Calculated properties

PBEsol ΔSCF on r2SCAN+rVV10 geometries gives a surface Hf atom (bonded to 4 F and 4 O; 2.3 Å below the adsorbate-free surface's top heavy atom) beside intact adsorbed iPrOH on fluorinated monoclinic HfO$_2$($\bar{1}$11) with a surface F density of 18.3 × 10¹⁴ cm⁻² (at a coverage of 0.76/nm²) (remark: its lab check passed, but had no case like this; the surface is metastable, as it has a lower form; its calibration, in a metal, may not carry over; a bond of the surface opens; less sure for a transition metal in a compound) a Hf 4f7/2 binding energy (referenced to the vacuum level of the adsorbate-free surface, calibrated to one measured line) of 24.29 eV.